Calculated properties

[vdW-DF2] HfMn2Cu2Zn (space group Imm2) (remark: doubtful: the cell and its end members may not have kept one structure): enthalpy of mixing ΔH_mix from the F-43m end members HfCu4Zn and HfMn4Zn = 104.9 meV/atom